Computed values

Tl₂P₂S₆ [No. 71] by optB86b-vdW -> formation energy -0.35 eV per atom
magnesium thioindate [No. 164] by r2SCAN+rVV10 -> formation energy -1.02 eV per atom